Computed values

r2SCAN+D3(BJ)-ATM run on rhombohedral Ag2LaPd (space group R3m), at the lattice parameters of LaPdCu2 finished: electronic density of states near the Fermi level (within about 0.2 eV) = 0.415 states/eV per atom, mean Fermi velocity ⟨vF⟩ = 5.569 10⁵ m/s
HSEsol run on trigonal CHf2Zr2 (space group P-3m1) finished: electronic density of states near the Fermi level (within about 0.2 eV) = 0.450 states/eV per atom
PBEsol+SOC run on orthorhombic IrMoNiW (space group Pmmm) finished: electronic density of states near the Fermi level (within about 0.2 eV) = 0.667 states/eV per atom
AM05 run on hexagonal Cd2CuP2Pd (space group P-6m2) finished: electronic density of states near the Fermi level (within about 0.2 eV) = 0.401 states/eV per atom
HSE06 run on hexagonal GaIrV (space group P-62m) finished: electronic density of states near the Fermi level (within about 0.2 eV) = 0.314 states/eV per atom
PBEsol run on OsSi2 (space group P4/mmm) finished: electronic density of states near the Fermi level (within about 0.2 eV) = 0.210 states/eV per atom, Voigt–Reuss–Hill shear modulus = 100.6 GPa, E_Hill = 259.1 GPa, elastic constant C11 = 387.2 GPa, elastic constant C12 = 90.90 GPa, elastic constant C13 = 104.6 GPa
rVV10 run on trigonal CSiSn (space group P-3m1), [1-100] axis strained uniaxially by -3% finished: electronic density of states near the Fermi level (within about 0.2 eV) = 0.118 states/eV per atom
rev-vdW-DF2 run on tetragonal RuTi2Zn (space group P4/mmm), [001] axis strained uniaxially by +2% finished: electronic density of states near the Fermi level (within about 0.2 eV) = 0.474 states/eV per atom, mean Fermi velocity ⟨vF⟩ = 3.070 10⁵ m/s, strain energy per atom = 1.947 meV per atom, uniaxial stress (+ tensile, − compressive) = 2.107 GPa
PBEsol run on YMn2Zn (space group R3m) finished: electronic density of states near the Fermi level (within about 0.2 eV) = 0.817 states/eV per atom, mean Fermi velocity ⟨vF⟩ = 2.462 10⁵ m/s, Voigt–Reuss–Hill shear modulus = 48.68 GPa, E_Hill = 122.3 GPa, elastic constant C11 = 153.2 GPa, elastic constant C12 = 33.74 GPa
r2SCAN+SOC run on hexagonal C2GeMgMo4 (space group P-6m2) finished: electronic density of states near the Fermi level (within about 0.2 eV) = 0.473 states/eV per atom
HSEsol+SOC run on tetragonal AlHfS (space group P4/nmm), at the lattice parameters of HfGaS finished: electronic density of states near the Fermi level (within about 0.2 eV) = 0.202 states/eV per atom
SCAN run on Ba2AuCu (space group Fm-3m), on the lattice of Ca2AuCu finished: electronic density of states near the Fermi level (within about 0.2 eV) = 0.679 states/eV per atom, mean Fermi velocity ⟨vF⟩ = 5.703 10⁵ m/s